(11-20) rhombohedral CdZn2S3 surface in R3m, rhombohedral, film thickness 3.9 Å by HSE06 -> electron affinity 3.12 eV
Ga3AlBAs5 in Cm, (010) surface, 5.8 Å film by WC -> electron affinity 5.00 eV
(100) stannite Cu2CdSiTe4 surface, film thickness 15.2 Å by r²SCAN -> electron affinity 4.67 eV
Y4ScAs5 in I4/m, (100) surface, 9.0 Å film by BLYP -> electron affinity 3.69 eV
WMoSSe3, neutral Se-site vacancy (VSe) (site 1 of 3) in a sheet, periodic cell with 36 atoms by HISS (remark: doubtful) -> electron affinity 4.42 eV
(11-20) delafossite ScAgO2 surface, film thickness 4.8 Å by MGGAC -> electron affinity 2.24 eV
(101) tetragonal AgBiOSe surface in P4/nmm, tetragonal, film thickness 11.0 Å by PBEsol -> electron affinity 4.69 eV
(100) tetragonal In2AlAs2Sb surface in I-4m2, tetragonal, film thickness 4.3 Å by HISS+SOC -> electron affinity 3.43 eV
(010) orthorhombic BaAg2Te2 surface in Pnma, orthorhombic, film thickness 4.6 Å by r²SCAN -> electron affinity 2.85 eV
In2BiTe in Cmcm, (001) surface, 12.3 Å film by HSEsol+SOC (remark: doubtful: this k-mesh is coarse for a metal) -> electron affinity 4.05 eV
(010) monoclinic Ga2SSeTe surface in Cc, monoclinic, film thickness 6.9 Å by LDA -> electron affinity 4.43 eV
(100) tetragonal Ag2AlBSe4 surface in I-4, tetragonal, film thickness 14.4 Å by mBEEF -> electron affinity 4.90 eV
(111) cubic Rb2PdF6 surface in Fm-3m, cubic, film thickness 4.9 Å by HSE06 -> electron affinity 3.67 eV
(110) orthorhombic SnGe5 surface in Cmc21, orthorhombic, hydrogen-terminated film, 12.3 Å thick by HISS -> electron affinity 3.28 eV
(11-20) rhombohedral Cd3Hg2S2Te3 surface in R3m, rhombohedral, film thickness 4.4 Å by r²SCAN -> electron affinity 3.64 eV
(100) tetragonal SrTe3 surface in P-421m, tetragonal, film thickness 7.8 Å by r²SCAN -> electron affinity 4.33 eV
MgHgTe2 in P3m1, (11-20) surface, 9.2 Å film by rev-vdW-DF2 -> electron affinity 4.20 eV
Cs2AgVS4 in Fddd, (010) surface, 17.4 Å film by HSE06 -> electron affinity 3.10 eV
CaLa2ThN4 in I4/mmm, (100) surface, 7.7 Å film by HSE06 -> electron affinity 1.27 eV
(010) monoclinic BeZnS2 surface in Cm, monoclinic, film thickness 9.0 Å by HSE06 -> electron affinity 3.09 eV
(001) monoclinic LiTlHgTe2 surface in C2/m, monoclinic, film thickness 9.1 Å by HISS -> electron affinity 3.24 eV
(100) tetragonal Ba2AgSbO6 surface in I4/m, tetragonal, film thickness 11.2 Å by HSE03 -> electron affinity 5.05 eV
(110) triclinic InAlSe2 surface in P-1, triclinic, film thickness 14.1 Å by r²SCAN -> electron affinity 3.90 eV
(11-20) rhombohedral Cd3Hg2SeTe4 surface in R3m, rhombohedral, film thickness 4.5 Å by HSE06 -> electron affinity 3.36 eV
TaMoReSe6, Br substituting for Se (next to 1 Mo and 2 Re) in a sheet, 1 in 18 by r²SCAN (remark: doubtful) -> electron affinity 4.19 eV
Cu2GeS3 in Imm2, (100) surface, 5.6 Å film by r2SCAN+SOC -> electron affinity 5.06 eV
YScSb2, (001)-oriented film, thickness ≈ 8 Å, indexed as {110} in the underlying cubic cell, P substituted for the outermost Sb by HSEsol -> electron affinity 3.25 eV
RbMgCrBr6, (11-20)-oriented film, ca. 10 Å thick by TM -> electron affinity 5.23 eV
AgGaTe2 in P21/c, (100) surface, 7.6 Å film by BEEF-vdW -> electron affinity 3.66 eV
(110) cubic Rb3CoH6 surface in Fm-3m, cubic, film thickness 8.9 Å by HISS+SOC -> electron affinity 1.54 eV
Cs2CaCdI6, (10-10)-oriented film, ca. 7 Å thick by r²SCAN -> electron affinity 2.61 eV
MnGeS4 in C2/m, sheet, 1 layer by HSE06 (remark: doubtful) -> electron affinity 6.25 eV